Computed values

## hexagonal Ca1 In6 Ni4 (11-20) surface (space group P-6m2), no spin
DFT-r2SCAN results
E$_{surf}$: 1.0 J m⁻²

## tetragonal Ag1 I4 In1 (100) surface (space group I-4)
r2SCAN+rVV10 results
E$_{surf}$: 0.2 J m⁻²

## C14 ZrFe2 (space group P63/mmc), (20-21) surface
DFT-r2SCAN results
E$_{surf}$: 2.4 J m⁻²

## tetragonal Al2 O6 Sr3 (001) surface (space group I4/mmm)
r2SCAN+rVV10 results
E$_{surf}$: 0.9 J m⁻²

## Dy6Mn23 (space group Fm-3m), (110) surface
DFT-r2SCAN results
E$_{surf}$: 1.6 J m⁻²

## LiPrSb (space group Pnma), (001) surface
DFT-r2SCAN results
remark: perhaps lowered by a distortion
E$_{surf}$: 0.8 J m⁻²

## Ti3MoGa2 (space group P-3m1), (10-13) surface
DFT-r2SCAN results
E$_{surf}$: 2.2 J m⁻²

## orthorhombic Ca3 Mg1 Te4 (201) surface (space group Cmmm)
DFT-r2SCAN results
E$_{surf}$: 0.3 J m⁻²

## monoclinic Co2 Fe8 Ga1 (20-1) surface (space group C2/m)
DFT-r2SCAN results
E$_{surf}$: 2.3 J m⁻²

## hexagonal Ge1 Lu1 Ru1 (0001) surface (space group P-62m)
DFT-r2SCAN results
E$_{surf}$: 2.0 J m⁻²

## orthorhombic C1 Mo1 Nb1 (120) surface (space group Fdd2)
DFT-r2SCAN results
E$_{surf}$: 2.8 J m⁻²

## alpha-Zn$_{2}$V$_{2}$O$_{7}$ (011) surface (space group C2/c)
DFT-r2SCAN results
E$_{surf}$: 0.6 J m⁻²